When Ga9Sb13 [Amm2] is calculated with r2SCAN+rVV10, the net spin moment is 0.00 μB per atom. We ran r2SCAN+U on BeFeO₄Si [R3, no. 146] and found that its net spin moment is 0.00 μB per atom. When AuPS₄ [P-1, no. 2] is calculated with rev-vdW-DF2, the net spin moment is 0.00 μB per atom. We ran r²SCAN on Ni₃Pt₁₃ [Amm2, no. 38] and found that its net spin moment is 0.43 μB per atom.